DFT results

At the PET-OMAD-S (machine-learned potential) level, SnInRh<sub>2</sub> [P4/mmm, No. 123] shows a stiffness matrix element C44 of 58.75 GPa, a VRH Poisson's ratio of 0.357, a longitudinal sound velocity v<sub>l</sub> (polycrystalline) of 4.500 km s⁻¹, a polycrystalline shear wave velocity of 2.120 km s⁻¹ and a Debye temperature from elastic constants of 279.8 K. According to rev-vdW-DF2, AlHg<sub>2</sub>CuS<sub>4</sub> [I-4, No. 82] (remark: doubtful: the result may have an error that comes from the set-up or the analysis) has a stiffness matrix element C44 of -73.30 GPa. At the PBEsol level, SrFe2O6 [P-31m] (remark: not the ground state) shows a stiffness matrix element C44 of 43.33 GPa, a highest spin magnetic moment among all atomic sites of 2.179 Bohr magnetons, a VRH Poisson's ratio of 0.316, a longitudinal sound velocity v<sub>l</sub> (polycrystalline) of 6.296 km s⁻¹, a polycrystalline shear wave velocity of 3.266 km s⁻¹ and a Debye temperature from elastic constants of 472.9 K. At the MACE-MPA-0 (machine-learned potential) level, Co<sub>2</sub>LaBGe [I4mm, No. 107] shows a stiffness matrix element C44 of 55.64 GPa, a VRH Poisson's ratio of 0.287, a longitudinal sound velocity v<sub>l</sub> (polycrystalline) of 4.789 km s⁻¹, a polycrystalline shear wave velocity of 2.618 km s⁻¹ and a Debye temperature from elastic constants of 347.6 K. According to PET-OMAD-S (machine-learned potential), AuV<sub>2</sub>C [R3m, No. 160] has a stiffness matrix element C44 of 71.16 GPa, a VRH Poisson's ratio of 0.331, a longitudinal sound velocity v<sub>l</sub> (polycrystalline) of 5.281 km s⁻¹, a polycrystalline shear wave velocity of 2.654 km s⁻¹ and a Debye temperature from elastic constants of 386.1 K. At the HSE06 level, In<sub>5</sub>AuBa [P4/mmm, No. 123] shows a stiffness matrix element C44 of 17.72 GPa, a VRH Poisson's ratio of 0.287, a longitudinal sound velocity v<sub>l</sub> (polycrystalline) of 3.014 km s⁻¹, a polycrystalline shear wave velocity of 1.647 km s⁻¹ and a Debye temperature from elastic constants of 181.0 K. At the PET-MAD-S 1.6 (machine-learned potential) level, AlCuCa [P4/nmm, No. 129] shows a stiffness matrix element C44 of 38.55 GPa, a VRH Poisson's ratio of 0.241, a longitudinal sound velocity v<sub>l</sub> (polycrystalline) of 4.970 km s⁻¹, a polycrystalline shear wave velocity of 2.904 km s⁻¹ and a Debye temperature from elastic constants of 347.3 K. According to EAM (force field), AlPdPt<sub>2</sub> [P4/mbm, No. 127] (remark: doubtful) has a stiffness matrix element C44 of 75.69 GPa, a VRH Poisson's ratio of 0.382, a longitudinal sound velocity v<sub>l</sub> (polycrystalline) of 4.597 km s⁻¹, a polycrystalline shear wave velocity of 2.008 km s⁻¹ and a Debye temperature from elastic constants of 274.1 K.